DFT results

HSE run on regular Si-O bond near the interface of nitrided SiO2 on the Si(001) surface, 0.9 Å into the amorphous SiO2 from interface 1, total charge 0, reaction: among the atoms of Si-O + HF, a step that breaks F-H and forms Si-F and O-H (remark: one path at one site in one model; a more direct path may be much lower; not checked against measurements) finished: E_TS relative to neutral site + HF(g) = 1.55 eV
r2SCAN+rVV10 run on vacant O site near the interface of SiO2 on the (001) surface of Si0.5Ge0.5 strained to Si, 5.7 Å into the amorphous SiO2 from interface 1, total charge 0, reaction: Si-Si + HF → Si-F + H-Si (remark: one path at one site in one model; not checked against measurements) finished: E_TS relative to neutral site + HF(g) = 1.02 eV, final-state energy, E_FS, with the bare neutral site and HF in the gas phase as the energy zero = -2.71 eV